First-principles data

| compound | case | method | remark | Arrhenius activation energy for desorption of the gaseous product at 250 °C [eV] | log10 of the desorption rate constant of the gaseous product in s⁻¹ at 250 °C |
|---|---|---|---|---|---|
| a-Si₃N₄ slab terminated by NH₂ (4.3 nm⁻²) and NH (4.3 nm⁻²) | reaction C7H5O2* + H* → PhCOOH at a full inhibitor layer of benzoic acid (bound by PhCOOH + NH2* → C7H5O2* + NH3; 4.3 per nm²), simulation cell cross-section 1.16 nm² | transition-state theory on ωB97M-V//r2SCAN+rVV10 | r2SCAN+rVV10 missed its lab check on layers' densities and losses; its edge-sharing tetrahedra may be unusually reactive; one patch of a glass that a learned potential made; other bonds change too; the slab has a lower form | 1.14 | 7.0 |